Q: What does r²SCAN+D3(BJ) give for HfPtSe4 (P2/m)?
A: The ⟨d⟩ from the Se site to its 3 NNs is 2.604 Å.

Q: What does PBE+D3(BJ) give for WReSe4 (Pm)?
A: The ⟨d⟩ from the Se site to its 3 NNs is 2.550 Å.

Q: What does r²SCAN+D3(BJ) give for PtTaSe₄ (P2/m)?
A: The ⟨d⟩ from the Se site to its 3 NNs is 2.565 Å.

Task: estimate the DFT (PBEsol) result for V₃NbSe₈ (C2/m).
Answer: ⟨d⟩ from the Se site to its 3 NNs 2.489 Å

Q: What does PBE+D3(BJ) give for PtNbSe₄ (P2/m)?
A: The ⟨d⟩ from the Se site to its 3 NNs is 2.573 Å.